Computed values

[HSE06] α-alumina, (Cl(O)–V(Al)) defect complex, charge -1, spin 1/2, about C1 symmetry, nucleus: Al with 6 O at 1.82 to 1.99 Å, 1.93 Å from the atom with the most spin (remark: the isotropic part lacks core polarization): smallest-magnitude principal value of the ²⁷Al hyperfine tensor = -20.1 MHz, intermediate-magnitude principal value of the ²⁷Al hyperfine tensor = -23.2 MHz, largest-magnitude principal component of A(²⁷Al) = -23.4 MHz